Simulation summary

crystal & case & method & remark & result \\
\hline
reaction of WOF4 with HBr to form WOBrF3 and HF in the gas phase & - & transition-state theory with Eckart tunneling on r²SCAN-D4//ωB97X-D3(BJ) & the same calculation in ωB97M-V missed its lab check on rates & common logarithm of the high-pressure limiting rate coefficient in cm³ molecule⁻¹ s⁻¹ at 100 °C -18.8; common logarithm of the high-pressure limiting rate coefficient in cm³ molecule⁻¹ s⁻¹ at 200 °C -17.6; common logarithm of the high-pressure limiting rate coefficient in cm³ molecule⁻¹ s⁻¹ at 300 °C -16.8; common logarithm of the high-pressure limiting rate coefficient in cm³ molecule⁻¹ s⁻¹ at 400 °C -16.2 \\
the gas-phase reaction Mo(MeCp)(CO)2(NO) + Si(NH2)4 → Mo(NHSi(NH2)3)(CO)2(NO) + MeCpH & second reactant: a molecular model of an amino group; surface modeled: silicon nitride; MeCpH: 1-methylcyclopentadiene & transition-state theory with Eckart tunneling on ωB97M-V//ωB97X-D3(BJ) (ωB97X-V for some structures) & not checked against measurements; another of the model's groups binds in the highest saddle, which may lie too low & common logarithm of the high-pressure limiting rate coefficient in cm³ molecule⁻¹ s⁻¹ at 100 °C -31.2; common logarithm of the high-pressure limiting rate coefficient in cm³ molecule⁻¹ s⁻¹ at 200 °C -28.0; common logarithm of the high-pressure limiting rate coefficient in cm³ molecule⁻¹ s⁻¹ at 300 °C -25.9; common logarithm of the high-pressure limiting rate coefficient in cm³ molecule⁻¹ s⁻¹ at 400 °C -24.5 \\
Rh(CH2CHCH2)(CO)2 + HBr → RhH(CH2CHCH2)Br(CO)2 (gas phase, oxidative addition) & - & transition-state theory with Eckart tunneling on ωB97M-V//ωB97X-D3(BJ) & this method missed its lab check on rates; may be far slower at low pressure & common logarithm of the high-pressure limiting rate coefficient in cm³ molecule⁻¹ s⁻¹ at 100 °C -20.1; common logarithm of the high-pressure limiting rate coefficient in cm³ molecule⁻¹ s⁻¹ at 200 °C -18.7; common logarithm of the high-pressure limiting rate coefficient in cm³ molecule⁻¹ s⁻¹ at 300 °C -17.7; common logarithm of the high-pressure limiting rate coefficient in cm³ molecule⁻¹ s⁻¹ at 400 °C -17.1 \\
gas-phase ligand exchange Ti(CH3)2Cp2 + AlCl3 → Ti(CH3)Cp2Cl + Al(CH3)Cl2 & - & transition-state theory with Eckart tunneling on ωB97M-V//ωB97X-D3(BJ) & not checked against measurements; overstated, as the saddle lies below the reactants & common logarithm of the high-pressure limiting rate coefficient in cm³ molecule⁻¹ s⁻¹ at 100 °C -9.6; common logarithm of the high-pressure limiting rate coefficient in cm³ molecule⁻¹ s⁻¹ at 200 °C -10.0; common logarithm of the high-pressure limiting rate coefficient in cm³ molecule⁻¹ s⁻¹ at 300 °C -10.9; common logarithm of the high-pressure limiting rate coefficient in cm³ molecule⁻¹ s⁻¹ at 400 °C -11.6 \\
vapor-phase conversion of PtCl2(CO)2 and In(CH3)3 into Pt(CH3)Cl(CO)2 and In(CH3)2Cl by exchange of ligands & - & transition-state theory with Eckart tunneling on PBE0-D3(BJ)//ωB97X-D3(BJ) & not checked against measurements & common logarithm of the high-pressure limiting rate coefficient in cm³ molecule⁻¹ s⁻¹ at 100 °C -19.8; common logarithm of the high-pressure limiting rate coefficient in cm³ molecule⁻¹ s⁻¹ at 200 °C -19.0; common logarithm of the high-pressure limiting rate coefficient in cm³ molecule⁻¹ s⁻¹ at 300 °C -18.4; common logarithm of the high-pressure limiting rate coefficient in cm³ molecule⁻¹ s⁻¹ at 400 °C -18.0 \\
reaction of In(CH3)Cl2 with HCl to form InCl3 and CH4 in the gas phase & - & transition-state theory with Eckart tunneling on r²SCAN-D4//ωB97X-D3(BJ) & the same calculation in ωB97M-V missed its lab check on rates & common logarithm of the high-pressure limiting rate coefficient in cm³ molecule⁻¹ s⁻¹ at 100 °C -18.7; common logarithm of the high-pressure limiting rate coefficient in cm³ molecule⁻¹ s⁻¹ at 200 °C -17.6; common logarithm of the high-pressure limiting rate coefficient in cm³ molecule⁻¹ s⁻¹ at 300 °C -16.9; common logarithm of the high-pressure limiting rate coefficient in cm³ molecule⁻¹ s⁻¹ at 400 °C -16.3 \\
gas-phase protolysis Pt(CH3)CpF2 + HF → PtCpF3 + CH4 & - & transition-state theory with Eckart tunneling on ωB97M-V//ωB97X-D3(BJ) & this method missed its lab check on rates & common logarithm of the high-pressure limiting rate coefficient in cm³ molecule⁻¹ s⁻¹ at 100 °C -43.3; common logarithm of the high-pressure limiting rate coefficient in cm³ molecule⁻¹ s⁻¹ at 200 °C -36.9; common logarithm of the high-pressure limiting rate coefficient in cm³ molecule⁻¹ s⁻¹ at 300 °C -32.6; common logarithm of the high-pressure limiting rate coefficient in cm³ molecule⁻¹ s⁻¹ at 400 °C -29.6 \\
gas-phase oxidative addition WCp2 + HCl → WHCp2Cl & - & transition-state theory with Eckart tunneling on ωB97M-V//ωB97X-D3(BJ) & this method missed its lab check on rates; needs a change of spin, so may be far slower; overstated, as the saddle lies below the reactants; may be far slower at low pressure; strong spin-orbit coupling is left out & log10(k∞/cm³ molecule⁻¹ s⁻¹) at 100 °C on the triplet surface -11.8; log10(k∞/cm³ molecule⁻¹ s⁻¹) at 200 °C on the triplet surface -11.9; log10(k∞/cm³ molecule⁻¹ s⁻¹) at 300 °C on the triplet surface -12.1; log10(k∞/cm³ molecule⁻¹ s⁻¹) at 400 °C on the triplet surface -12.1 \\
gas-phase ligand exchange AlH(CH3CH(CH3)O)(CH3) + SiH4 → AlH2(CH3CH(CH3)O) + SiH3CH3 & - & transition-state theory with Eckart tunneling on PW6B95-D3(BJ)//ωB97X-D3(BJ) & not checked against measurements & common logarithm of the high-pressure limiting rate coefficient in cm³ molecule⁻¹ s⁻¹ at 100 °C -28.6; common logarithm of the high-pressure limiting rate coefficient in cm³ molecule⁻¹ s⁻¹ at 200 °C -25.6; common logarithm of the high-pressure limiting rate coefficient in cm³ molecule⁻¹ s⁻¹ at 300 °C -23.5; common logarithm of the high-pressure limiting rate coefficient in cm³ molecule⁻¹ s⁻¹ at 400 °C -22.1 \\
gas-phase oxidative addition WCp2 + SiH2Cl2 → W(SiH2Cl)Cp2Cl & - & transition-state theory with Eckart tunneling on ωB97M-V//ωB97X-D3(BJ) & this method missed its lab check on rates; needs a change of spin, so may be far slower; overstated, as the saddle lies below the reactants; may be far slower at low pressure; strong spin-orbit coupling is left out & log10(k∞/cm³ molecule⁻¹ s⁻¹) at 100 °C on the triplet surface -16.5; log10(k∞/cm³ molecule⁻¹ s⁻¹) at 200 °C on the triplet surface -16.2; log10(k∞/cm³ molecule⁻¹ s⁻¹) at 300 °C on the triplet surface -15.9; log10(k∞/cm³ molecule⁻¹ s⁻¹) at 400 °C on the triplet surface -15.7 \\
the gas-phase protolysis Ti(CH3)2Cp2 + HCl → Ti(CH3)2CpCl + CpH & - & transition-state theory with Eckart tunneling on ωB97M-V//ωB97X-D3(BJ) & this method missed its lab check on rates; a lower saddle may exist & common logarithm of the high-pressure limiting rate coefficient in cm³ molecule⁻¹ s⁻¹ at 100 °C -32.8; common logarithm of the high-pressure limiting rate coefficient in cm³ molecule⁻¹ s⁻¹ at 200 °C -28.6; common logarithm of the high-pressure limiting rate coefficient in cm³ molecule⁻¹ s⁻¹ at 300 °C -25.9; common logarithm of the high-pressure limiting rate coefficient in cm³ molecule⁻¹ s⁻¹ at 400 °C -23.9 \\
gas-phase Ir(hfac)(CO) + CH4 oxidative addition yielding IrH(hfac)(CH3)(CO) & hfac: hexafluoroacetylacetonate & transition-state theory with Eckart tunneling on PW6B95-D3(BJ)//ωB97X-D3(BJ) & the same calculation in ωB97M-V missed its lab check on rates; in ωB97M-V at 300 °C it's limited by collisions, so only an upper bound; overstated, as the saddle lies below the reactants; may be far slower at low pressure & common logarithm of the high-pressure limiting rate coefficient in cm³ molecule⁻¹ s⁻¹ at 100 °C -9.3; common logarithm of the high-pressure limiting rate coefficient in cm³ molecule⁻¹ s⁻¹ at 200 °C -9.2; common logarithm of the high-pressure limiting rate coefficient in cm³ molecule⁻¹ s⁻¹ at 300 °C -9.2; common logarithm of the high-pressure limiting rate coefficient in cm³ molecule⁻¹ s⁻¹ at 400 °C -9.1 \\
homogeneous gas-phase addition reaction MoO2(acac)2 + N2H4 → MoO(NH2NH)(acac)2(OH) & acac: acetylacetonate & transition-state theory with Eckart tunneling on PBE0-D3(BJ)//ωB97X-D3(BJ) & not checked against measurements; part of the path wasn't followed, so the barrier may be higher; may be far slower at low pressure & common logarithm of the high-pressure limiting rate coefficient in cm³ molecule⁻¹ s⁻¹ at 100 °C -29.0; common logarithm of the high-pressure limiting rate coefficient in cm³ molecule⁻¹ s⁻¹ at 200 °C -26.3; common logarithm of the high-pressure limiting rate coefficient in cm³ molecule⁻¹ s⁻¹ at 300 °C -24.3; common logarithm of the high-pressure limiting rate coefficient in cm³ molecule⁻¹ s⁻¹ at 400 °C -22.9 \\
gas-phase ligand-exchange reaction Nb(CH3O)5 + SiH3N(CH3)2 → Nb(N(CH3)2)(CH3O)4 + SiH3OCH3 & - & transition-state theory with Eckart tunneling on PW6B95-D3(BJ)//ωB97X-D3(BJ) & not checked against measurements; overstated, as the saddle lies below the reactants & common logarithm of the high-pressure limiting rate coefficient in cm³ molecule⁻¹ s⁻¹ at 100 °C -15.2; common logarithm of the high-pressure limiting rate coefficient in cm³ molecule⁻¹ s⁻¹ at 200 °C -15.5; common logarithm of the high-pressure limiting rate coefficient in cm³ molecule⁻¹ s⁻¹ at 300 °C -15.7; common logarithm of the high-pressure limiting rate coefficient in cm³ molecule⁻¹ s⁻¹ at 400 °C -15.8 \\
vapor-phase conversion of SiF4 and AlI3 into SiF3I and AlFI2 by exchange of ligands & - & transition-state theory with Eckart tunneling on CCSD(T)//ωB97X-D3(BJ) & not checked against measurements; its basis overbinds saddles with such heavy atoms, so the barrier is probably too low & common logarithm of the high-pressure limiting rate coefficient in cm³ molecule⁻¹ s⁻¹ at 100 °C -22.3; common logarithm of the high-pressure limiting rate coefficient in cm³ molecule⁻¹ s⁻¹ at 200 °C -20.6; common logarithm of the high-pressure limiting rate coefficient in cm³ molecule⁻¹ s⁻¹ at 300 °C -19.5; common logarithm of the high-pressure limiting rate coefficient in cm³ molecule⁻¹ s⁻¹ at 400 °C -18.7 \\
reaction of B(CH3)2(NH2) with NH3 to form B(CH3)(NH2)2 and CH4 in the gas phase & - & transition-state theory with Eckart tunneling on r²SCAN-D4//ωB97X-D3(BJ) & the same calculation in ωB97M-V missed its lab check on rates & common logarithm of the high-pressure limiting rate coefficient in cm³ molecule⁻¹ s⁻¹ at 100 °C -34.6; common logarithm of the high-pressure limiting rate coefficient in cm³ molecule⁻¹ s⁻¹ at 200 °C -30.3; common logarithm of the high-pressure limiting rate coefficient in cm³ molecule⁻¹ s⁻¹ at 300 °C -27.3; common logarithm of the high-pressure limiting rate coefficient in cm³ molecule⁻¹ s⁻¹ at 400 °C -25.1 \\
gas-phase abstraction Cu(P(CH3)3)Cp + H → Cu(P(CH2)(CH3)2)Cp + H2 & - & transition-state theory with Eckart tunneling on r²SCAN-D4//ωB97X-D3(BJ) & not checked against measurements & common logarithm of the high-pressure limiting rate coefficient in cm³ molecule⁻¹ s⁻¹ at 100 °C -10.9; common logarithm of the high-pressure limiting rate coefficient in cm³ molecule⁻¹ s⁻¹ at 200 °C -10.8; common logarithm of the high-pressure limiting rate coefficient in cm³ molecule⁻¹ s⁻¹ at 300 °C -10.7; common logarithm of the high-pressure limiting rate coefficient in cm³ molecule⁻¹ s⁻¹ at 400 °C -10.6 \\
the gas-phase oxidative addition Pt(CH3)2 + SiHCl3 → PtH(SiCl3)(CH3)2 & - & transition-state theory with Eckart tunneling on PW6B95-D3(BJ)//ωB97X-D3(BJ) & the same calculation in ωB97M-V missed its lab check on rates; in ωB97M-V at 300 °C it's limited by collisions, so only an upper bound; overstated, as the saddle lies below the reactants; may be far slower at low pressure & common logarithm of the high-pressure limiting rate coefficient in cm³ molecule⁻¹ s⁻¹ at 100 °C -9.6; common logarithm of the high-pressure limiting rate coefficient in cm³ molecule⁻¹ s⁻¹ at 200 °C -9.6; common logarithm of the high-pressure limiting rate coefficient in cm³ molecule⁻¹ s⁻¹ at 300 °C -9.5; common logarithm of the high-pressure limiting rate coefficient in cm³ molecule⁻¹ s⁻¹ at 400 °C -9.5 \\
gas-phase reaction Hf(MeCp)2(CH3)2 + SiF(OH)(OSiH3)2 → Hf(OSiF(OSiH3)2)(MeCp)2(CH3) + CH4 & second reactant: a molecular model of a silanol beside a fluoride; surface modeled: silica & transition-state theory with Eckart tunneling on PBE0-D3(BJ)//ωB97X-D3(BJ) & not checked against measurements; overstated, as the saddle lies below the reactants & common logarithm of the high-pressure limiting rate coefficient in cm³ molecule⁻¹ s⁻¹ at 100 °C -18.2; common logarithm of the high-pressure limiting rate coefficient in cm³ molecule⁻¹ s⁻¹ at 200 °C -18.2; common logarithm of the high-pressure limiting rate coefficient in cm³ molecule⁻¹ s⁻¹ at 300 °C -18.2; common logarithm of the high-pressure limiting rate coefficient in cm³ molecule⁻¹ s⁻¹ at 400 °C -18.1 \\
homogeneous gas reaction In(CH3)3 + CF3 → In(CH2)(CH3)2 + CHF3 (abstraction route) & - & transition-state theory with Eckart tunneling on r²SCAN-D4//ωB97X-D3(BJ) & - & common logarithm of the high-pressure limiting rate coefficient in cm³ molecule⁻¹ s⁻¹ at 100 °C -16.4; common logarithm of the high-pressure limiting rate coefficient in cm³ molecule⁻¹ s⁻¹ at 200 °C -16.1; common logarithm of the high-pressure limiting rate coefficient in cm³ molecule⁻¹ s⁻¹ at 300 °C -15.9; common logarithm of the high-pressure limiting rate coefficient in cm³ molecule⁻¹ s⁻¹ at 400 °C -15.6 \\
the gas-phase ligand exchange SiH2I2 + BCl3 → SiHClI2 + BHCl2 & - & transition-state theory with Eckart tunneling on PW6B95-D3(BJ)//ωB97X-D3(BJ) & not checked against measurements & common logarithm of the high-pressure limiting rate coefficient in cm³ molecule⁻¹ s⁻¹ at 100 °C -26.9; common logarithm of the high-pressure limiting rate coefficient in cm³ molecule⁻¹ s⁻¹ at 200 °C -24.4; common logarithm of the high-pressure limiting rate coefficient in cm³ molecule⁻¹ s⁻¹ at 300 °C -22.8; common logarithm of the high-pressure limiting rate coefficient in cm³ molecule⁻¹ s⁻¹ at 400 °C -21.6 \\
RhH(CO)3 + Si2H6 → RhH(SiH3)2(CO)3 (gas phase, oxidative addition) & - & transition-state theory with Eckart tunneling on CCSD(T)//ωB97X-D3(BJ) & the same calculation in ωB97M-V missed its lab check on rates; may be far slower at low pressure; its basis overbinds saddles with such heavy atoms, so the barrier is probably too low & common logarithm of the high-pressure limiting rate coefficient in cm³ molecule⁻¹ s⁻¹ at 100 °C -17.6; common logarithm of the high-pressure limiting rate coefficient in cm³ molecule⁻¹ s⁻¹ at 200 °C -16.9; common logarithm of the high-pressure limiting rate coefficient in cm³ molecule⁻¹ s⁻¹ at 300 °C -16.5; common logarithm of the high-pressure limiting rate coefficient in cm³ molecule⁻¹ s⁻¹ at 400 °C -16.1 \\
gas-phase protolysis InCp + PH3 → In(PH2) + CpH & - & transition-state theory with Eckart tunneling on ωB97M-V//ωB97X-D3(BJ) & this method missed its lab check on rates & common logarithm of the high-pressure limiting rate coefficient in cm³ molecule⁻¹ s⁻¹ at 100 °C -32.8; common logarithm of the high-pressure limiting rate coefficient in cm³ molecule⁻¹ s⁻¹ at 200 °C -28.7; common logarithm of the high-pressure limiting rate coefficient in cm³ molecule⁻¹ s⁻¹ at 300 °C -25.9; common logarithm of the high-pressure limiting rate coefficient in cm³ molecule⁻¹ s⁻¹ at 400 °C -23.9 \\
Rh(CH2CHCH2)(CO)2 + CH3OH → RhH(CH2CHCH2)(CH3O)(CO)2 (gas phase, oxidative addition) & - & transition-state theory with Eckart tunneling on ωB97M-V//ωB97X-D3(BJ) & this method missed its lab check on rates; may be far slower at low pressure & common logarithm of the high-pressure limiting rate coefficient in cm³ molecule⁻¹ s⁻¹ at 100 °C -38.4; common logarithm of the high-pressure limiting rate coefficient in cm³ molecule⁻¹ s⁻¹ at 200 °C -33.4; common logarithm of the high-pressure limiting rate coefficient in cm³ molecule⁻¹ s⁻¹ at 300 °C -30.1; common logarithm of the high-pressure limiting rate coefficient in cm³ molecule⁻¹ s⁻¹ at 400 °C -27.8 \\